DFT results

Q: What does r²SCAN with HSE06 band edges give for a film of HfSi on InP (110) (remark: this method failed a lab check: a barrier's change between two contacts on one III–V crystal; this method failed a lab check: a barrier's change between two nitrides or other such compounds on Si or Ge)?
A: The barrier height ΦBn is 0.398 eV and the barrier height ΦBp is 0.938 eV.

Task: estimate the r²SCAN with HSE06 band edges result for a film of K on ZnS (001) (remark: this method failed a lab check: a barrier's change between two contacts on one III–V crystal; this method failed a lab check: a barrier's change between two nitrides or other such compounds on Si or Ge).
Answer: barrier height ΦBn 0.172 eV and barrier height ΦBp 3.19 eV

Task: estimate the r²SCAN+rVV10 with HSE06 band edges result for 1L phosphorene/TaSe₂ (remark: this method failed a lab check: a barrier's change between two contacts, against spectra).
Answer: barrier height ΦBn 1.30 eV and barrier height ΦBp 0.216 eV

Task: estimate the r²SCAN+rVV10 with HSE06 band edges result for Ge (100) covered by Au (100) (remark: this method failed a lab check: a barrier's change between two metals on one substrate).
Answer: barrier height ΦBn 0.639 eV and barrier height ΦBp 0.0321 eV
In the lab, Au on Ge shows a Schottky barrier for electrons of 0.59 eV (300 K, typical value, clean interface, zero field) and a Schottky barrier for holes of 0.07 eV (interface Fermi level relative to valence band maximum).

Q: What does r²SCAN with HSE06 band edges give for a film of Eu on Si (001)?
A: The barrier height ΦBn is 0.136 eV and the barrier height ΦBp is 0.983 eV.

Task: estimate the r²SCAN+rVV10 with HSE06 band edges result for MoSe₂ (0001) covered by Ni₃Ge (111) (remark: this method failed a lab check: a barrier's change between two metals on one substrate).
Answer: barrier height ΦBn 0.541 eV and barrier height ΦBp 0.860 eV

Task: estimate the r²SCAN+rVV10 with HSE06 band edges result for monolayer PdS2 on Co(0001) (remark: the sheet didn't stay whole; this method failed a lab check: a barrier's change between two contacts, against spectra).
Answer: barrier height ΦBn 0.707 eV and barrier height ΦBp 1.53 eV

Task: estimate the r²SCAN+rVV10 with HSE06 band edges result for hexagonal GaN (10-10) covered by CoSi (111) (remark: this method failed a lab check: a barrier's change between two metals on one substrate).
Answer: barrier height ΦBn 1.60 eV and barrier height ΦBp 1.60 eV

Q: What does r²SCAN+rVV10 with HSE06 band edges give for TiO₂ (101) (I4₁/amd) covered by Pt (111), coincidence cell 2 (remark: this method failed a lab check: a barrier's change between two metals on one substrate)?
A: The barrier height ΦBn is 0.512 eV and the barrier height ΦBp is 3.08 eV.
In the lab, Pt on TiO2 shows a Schottky barrier for electrons of 0.7 eV (film, nanostructure, Pt/TiO2 nanodiode in reaction gas, current-voltage).

Task: estimate the r²SCAN+rVV10 with HSE06 band edges result for In₂Se₃ (10-10) covered by Ag (110) (remark: this method failed a lab check: a barrier's change between two metals on one substrate).
Answer: barrier height ΦBn 0.677 eV and barrier height ΦBp 1.19 eV

Task: estimate the r²SCAN with HSE06 band edges result for a film of Hf on In₂AsP (110) (remark: this method failed a lab check: a barrier's change between two contacts on one III–V crystal; this method failed a lab check: a barrier's change between two nitrides or other such compounds on Si or Ge).
Answer: barrier height ΦBn 0.0291 eV and barrier height ΦBp 0.722 eV

Task: estimate the r²SCAN+rVV10 with HSE06 band edges result for monolayer PdSe2 on HfSiS (remark: this method failed a lab check: a barrier's change between two contacts, against spectra).
Answer: barrier height ΦBn 0.996 eV and barrier height ΦBp 1.25 eV